Computed values

With rev-vdW-DF2, we obtain for the band of the Hf-Cl stretch of Cl bonded to Hf (the higher in wavenumber of 2 such; one mode per cell) at the reacting site after the step Ta-O-H* + HfCl4 → Ta-O-HfCl3* + HCl (earlier: TaCl5 binds at O-H and loses Cl as HCl, then H2O replaces the grafted group's Cl with OH, releasing HCl (four times)) on low-cristobalite SiO2(101) (single-silanol coverage: 4.9 nm⁻²) (slab model with a cell area of 1.6 nm²) (remark: not checked against measurements; the product may have lower forms; less sure, as it couples to atoms that were held) an infrared intensity (per cell, field normal to the surface) of 6.4 km/mol.